{"compound": "bare (0001)-oriented ruthenium surface", "system": "F atom (in F5Mo; bonded to Mo) of the adsorbed product of the step MoF6 → MoF5* + F*, adsorbate coverage of 0.99 per nm²", "method": "RPBE ΔSCF on r2SCAN+rVV10 geometries", "remark": "its lab check passed, but had no case like this; the product may have lower forms", "F 1s binding energy (referenced to the Fermi level, calibrated to one measured line) [eV]": 683.92}